[DFT-r2SCAN] LiYH2O (P4/mbm): crystal density = 4.15 g/cm^3, E_compound − E_competing phases = 131 meV atom⁻¹, cohesive energy per atom = 4.20 eV per atom
[DFT-r2SCAN] hexagonal PtMnGe (No. 189): ΔHf = -0.46 eV per atom